First-principles data

According to PBEsol on HSE06 geometries, the Pd_Al defect in wurtzite AlN [P6₃mc] (charge -2, spin 1/2, about Cs symmetry, nucleus: N with 3 Al at 1.82 Å and 1 Pd at 2.15 Å, 2.15 Å from the atom with the most spin) has a ¹⁴N isotropic hyperfine coupling constant of 11.3 MHz, a ¹⁴N dipolar HFCC A_dip (A∥ = A_iso + 2A_dip) of 6.97 MHz, a ¹⁴N nuclear quadrupole coupling constant of 1.88 MHz and a local spin population from Voronoi analysis of 0.140 electrons.